Calculated properties

[HSE06] H4MnAs3NS6 in R3, +0.75% biaxial strain in the (0001) plane: strain normal to the (0001) plane = -0.468 %